Calculated properties

Task: estimate the r²SCAN+rVV10 result for aluminum–germanium co-doped tetragonal ZrO2 (P42/nmc), on 12.5% and 6.25% of cation sites respectively, with 3.12% of O sites vacant as compensation (σ = 0, single SQS configuration, Zr26Al4Ge2O62) (remark: the tetragonal cell is distorted, and is tetragonal only on average).
Answer: effective coordination of Al atoms 4.4, average bond length of Al 1.828 Å, effective coordination of Zr atoms 6.5, average bond length of Zr 2.139 Å, effective coordination of Ge atoms 4.5 and average bond length of Ge 1.818 Å

Q: What does r²SCAN+rVV10 give for Yb-doped wurtzite AlN with Yb on 33.3% of cation sites (σ = 0, single SQS configuration, Al32Yb16N48)?
A: The effective coordination of Al atoms is 3.9, the average bond length of Al is 1.918 Å, the effective coordination of Yb atoms is 4.0, the average bond length of Yb is 2.185 Å, the effective coordination of N atoms is 3.5 and the average bond length of N is 1.963 Å.

Q: What does r²SCAN+rVV10 give for Al0.75Sc0.25N:Ge with compensating cation vacancies, layered hexagonal with the layers fixed flat, cation-site fractions 6.25% Ge and 2.08% vacant (σ = 0, single SQS configuration, Al32Sc12Ge3N48)?
A: The effective coordination of Al atoms is 4.5, the average bond length of Al is 1.961 Å, the effective coordination of Sc atoms is 4.8, the average bond length of Sc is 2.101 Å, the effective coordination of Ge atoms is 4.2 and the average bond length of Ge is 1.915 Å.

Task: estimate the r²SCAN+rVV10 result for wurtzite AlN with B on 4.17% of the cation sites ((0001) film at +1% biaxial strain, one quasi-random Al46B2N48 cell).
Answer: effective coordination of Al atoms 4.0, average bond length of Al 1.895 Å, effective coordination of B atoms 4.0, average bond length of B 1.673 Å, effective coordination of N atoms 3.9 and average bond length of N 1.879 Å

Q: What does r²SCAN+rVV10 give for wurtzite Al0.67Sc0.33N with La on 8.33% of the cation sites ((0001) film at 0% biaxial strain, one quasi-random Al28Sc16La4N48 cell)?
A: The effective coordination of Al atoms is 4.0, the average bond length of Al is 1.918 Å, the effective coordination of Sc atoms is 4.0, the average bond length of Sc is 2.095 Å, the effective coordination of La atoms is 4.0 and the average bond length of La is 2.339 Å.

Q: What does r²SCAN+rVV10 give for wurtzite-type AlN with beryllium substituted on 16.7% and hafnium on 16.7% of the cation sites (σ = 0, single SQS configuration, Al32Be8Hf8N48)?
A: The effective coordination of Al atoms is 4.0, the average bond length of Al is 1.893 Å, the effective coordination of Be atoms is 3.6, the average bond length of Be is 1.809 Å, the effective coordination of Hf atoms is 4.1 and the average bond length of Hf is 2.042 Å.

Task: estimate the r²SCAN+rVV10 result for the planar-constrained layered hexagonal phase of AlN with 8.33% of the cations replaced by Ca and 8.33% of the anions by O (σ = 0, single SQS configuration, Al44Ca4N44O4).
Answer: effective coordination of Al atoms 4.5, average bond length of Al 1.942 Å, effective coordination of Ca atoms 4.9, average bond length of Ca 2.220 Å, effective coordination of N atoms 4.4 and average bond length of N 1.953 Å

Task: estimate the r²SCAN+rVV10 result for AlN with dual cation substitution by Mg (12.5%) and Si (12.5%) in the layered-hexagonal (h-BN-type) phase, layers held planar (σ = 0, single SQS configuration, Al36Mg6Si6N48).
Answer: effective coordination of Al atoms 4.6, average bond length of Al 1.942 Å, effective coordination of Si atoms 4.5, average bond length of Si 1.838 Å, effective coordination of Mg atoms 4.8 and average bond length of Mg 2.059 Å

Q: What does r²SCAN+rVV10 give for wurtzite AlN with Be on 16.7% of the cation sites and Si on 16.7% of the cation sites (stress-free, one quasi-random Al32Be8Si8N48 cell)?
A: The effective coordination of Al atoms is 3.9, the average bond length of Al is 1.875 Å, the effective coordination of Be atoms is 3.6, the average bond length of Be is 1.780 Å, the effective coordination of Si atoms is 3.9 and the average bond length of Si is 1.761 Å.

Q: What does r²SCAN+rVV10 give for layered hexagonal (held flat) Al0.75Sc0.25N with compensating vacancies on 4.17% of the cation sites and compensating vacancies on 4.17% of the N sites (σ = 0, single SQS configuration, Al34Sc12N46)?
A: The effective coordination of Al atoms is 4.3, the average bond length of Al is 1.950 Å, the effective coordination of Sc atoms is 4.7, the average bond length of Sc is 2.100 Å, the effective coordination of N atoms is 4.3 and the average bond length of N is 1.981 Å.

Task: estimate the r²SCAN+rVV10 result for wurtzite AlN with In on 8.33% of the cation sites and Y on 8.33% of the cation sites (stress-free, one quasi-random Al40In4Y4N48 cell).
Answer: effective coordination of Al atoms 4.0, average bond length of Al 1.904 Å, effective coordination of In atoms 4.0, average bond length of In 2.127 Å, effective coordination of Y atoms 4.0 and average bond length of Y 2.193 Å

Q: What does r²SCAN+rVV10 give for antipolar orthorhombic (Pbca) HfO2 with Al on 6.25% of the cation sites and compensating vacancies on 1.56% of the O sites (clamped to the polar phase's (001) plane at +3% biaxial strain, in its own lowest orientation, one quasi-random Hf30Al2O63 cell)?
A: The effective coordination of Al atoms is 4.8, the average bond length of Al is 1.921 Å, the effective coordination of Hf atoms is 6.6, the average bond length of Hf is 2.146 Å, the effective coordination of O atoms is 3.3 and the average bond length of O is 2.129 Å.